First-principles data

| Compound | Case | Functional | Remark | Result |
|---|---|---|---|---|
| β-Si3N4(0001) with 6.0 NH2/nm² and 6.0 NH/nm² | band of the skeletal bend at CH bonded to two C and Hf (mixed with the bend of CH bonded to two C and Hf; 2 modes per cell) at the reacting site after the step N-H* + Hf(MeCp)2Me(OMe) → N-Hf(MeCp)2(OMe)* + CH4, cell covering 1.5 square nanometres | DFT-PBEsol | not checked against measurements; the product may have lower forms | IR intensity per cell with the field normal to the surface 0.9 km/mol |
| Si(100)-(2×1), with one NH2 and one H on each dimer, and every NH2 on the same side of the row | band of the rock of NH2 bonded to Hf and Si (one mode per cell) at the reacting site after the step N-H* + HfCl4 → N-HfCl3* + HCl, 1.2 nm² cell | DFT-PBEsol | not checked against measurements; the product may have lower forms | IR intensity per cell with the field normal to the surface 0.2 km/mol |
| amorphous SiO2 with 4.1 OH per nm² | band of the Si-O stretch of OH bonded to Si (mixed with the bend of OH bonded to Si; the higher in wavenumber of 2 such; one mode per cell) at the reacting site before the step O-SiHCl2* + H2O → O-SiHCl(OH)* + HCl (earlier: SiHCl3 binds at O-H and loses Cl as HCl), 1.5 nm² cell | DFT-PBEsol | not checked against measurements; one small patch, and a learned potential made the glass | IR intensity per cell with the field normal to the surface 98 km/mol |
| Ge(001)-2x1 with a chemisorbed H layer | band of the symmetric Ge-H stretch of GeH2 bonded to two Ge (2 modes per cell) at the reacting site before the step H* + H* → H2(g) (with both atoms from the first of two neighbouring top atoms that aren't dimerised (GeH-H and GeH-H); each site atom also has an outer H), cell covering 2.6 square nanometres | DFT-PBEsol | not checked against measurements; rough, from few k-points | IR intensity per cell summed over both in-plane directions 380 km/mol |
| hydroxylated α-Al2O3(0001) surface with 15.3 bridging OH groups per nm² | band of the O-H stretch of OH bonded to two Al (the lower in wavenumber of 2 such; one mode per cell) at the reacting site before the step O-H* + MoCl5 → O-MoCl4* + HCl, cell covering 1.4 square nanometres | DFT-PBEsol | not checked against measurements | IR intensity per cell with the field normal to the surface 6.7 km/mol |
| hydroxylated (001) surface of monoclinic HfO2 with 7.6 bridging OH groups per nm² | band of the O-H stretch of hydrogen-bonded OH bonded to two Hf (3 modes per cell) at the reacting site before the step O-H* + HfCl4 → O-HfCl3* + HCl, cell covering 1.1 square nanometres | r²SCAN+rVV10 | not checked against measurements | IR intensity per cell with the field normal to the surface 12 km/mol |
| bare AlN(10-10) | band of the Al-O stretch of O bonded to Al and Mo (mixed with the Mo-O stretch of O bonded to Al and Mo; motion of the slab's own bonds; one mode per cell) at the reacting site after the step MoO2Cl2 → MoO2Cl* + Cl*, 0.9 nm² cell | DFT-PBEsol | not checked against measurements; the product may have lower forms; rough, from few k-points | IR intensity per cell summed over both in-plane directions 2.0 km/mol |